Computed values

At the r2SCAN meta-GGA level, HfMoAl6 (P4/mmm) shows a net magnetic moment μ of 0.00 Bohr magnetons per atom.

According to DFT (PBEsol), Zr<sub>5</sub>CN<sub>4</sub> (R-3m) has an incompressibility of 262 GPa.

At the r2SCAN meta-GGA level, an isolated B solute atom in Ti<sub>5</sub>TaN<sub>6</sub> (C2/m) shows a ΔH<sub>sol</sub>(B on N site) of -0.16 eV, a solution energy of B on the N site at saturation of 1.22 eV and a relaxation volume of B on the N site of 3.1 Å^3.

At the r2SCAN meta-GGA level, Zr<sub>5</sub>Au<sub>3</sub> (P4/mmm) (remark: the magnetic order is undecided) shows a maximum local moment m<sub>max</sub> of 0.51 μB, a magnetization of 0.00 T, a magnitude of the spin polarization at the Fermi level of 0.00 % and an energy gain of the FM state over the most stable alternative spin configuration of -4 meV per magnetic atom.